Task: estimate the r2SCAN result for a neutral Si vacancy in Zr2CSi in Pmc21 (32-atom cell).
Answer: D(E) averaged from about 0.4 eV below to about 0.4 eV above E_F 0.362 states/eV per atom

Q: What does PBE give for Pd3P in No. 62?
A: The D(E) averaged from about 0.4 eV below to about 0.4 eV above E_F is 0.381 states/eV per atom.

Task: estimate the LAK result for HfZrTi2Ge2Si6 in No. 5.
Answer: D(E) averaged from about 0.4 eV below to about 0.4 eV above E_F 0.313 states/eV per atom

Q: What does r2SCAN give for a neutral Va_{N} center (next to 6 Zr) in Hf3Zr2N5 in No. 166 (30-atom simulation cell)?
A: The D(E) averaged from about 0.4 eV below to about 0.4 eV above E_F is 0.302 states/eV per atom.